Computed values

monoclinic SbSeS in Cm was studied in rev-vdW-DF2 (remark: doubtful: it includes the strain energy of another functional's geometry), where its energy of mixing from SbSe2 and SbS2 in the C2/m structure equals 10.02 meV/atom.
Sb2SeS3 in Cm was studied in TM (remark: doubtful: it includes the strain energy of another functional's geometry), where its energy of mixing from SbSe2 and SbS2 in the C2/m structure equals -0.799 meV/atom.